Computed values

Nb_6 on Ru(0001) with 1 ML of H in fcc hollows, lowest heaped or upright form | r2SCAN+rVV10 | shortest Nb-Nb distance in the cluster 2.54 Å | shortest interatomic distance to H in the surface 1.82 Å | Q_Bader of the cluster 2.97 e | net spin magnetisation of the cluster by Hirshfeld partitioning 0.0 Bohr magnetons | adhesion energy from a single-point free-cluster reference at the supported geometry (positive if bound) 14.56 eV
supported 3-atom Nb cluster on hydroxylated m-HfO₂(1̄11) bearing 2.3 terminal and 2.3 bridging OH groups per square nanometre, lowest heaped or upright form | r2SCAN+rVV10 | shortest Nb-Nb distance in the cluster 2.24 Å | shortest interatomic distance to O in the surface 2.18 Å | Q_Bader of the cluster 0.83 e | net spin magnetisation of the cluster by Hirshfeld partitioning 0.6 Bohr magnetons | adhesion energy from a single-point free-cluster reference at the supported geometry (positive if bound) 4.68 eV